Simulation summary

| crystal | symmetry | functional | formation energy from the elements [eV per atom] |
|---|---|---|---|
| MnPdGe | No. 189 | GGA-PBE | -0.26 |
| Sr2LuNbO6 | P21/c | r²SCAN | -3.40 |
| CsLaHgS3 | No. 63 | r2SCAN+rVV10 | -1.56 |
| Cs2MnI4 | No. 121 | r2SCAN+rVV10 | -1.35 |